Calculated properties

Compound	Space group	Functional	Result
In$_4$BNP$_4$	R3m	TM	calculated electronic band gap 0.0 eV
Te$_2$As$_2$S	R$\bar{3}$m	PET-OMat-S+D3(BJ) (machine-learned potential)	bulk modulus 47 GPa